DFT results

GeSiO4 (C2)
functional: DFT (PBE)
calculated direct band gap: 4.364 eV

RuCoPd2Si8 (P4mm)
functional: WC
near-Fermi-level density of states (DOS, window half-width ≈ 0.4 eV): 0.297 states/eV per atom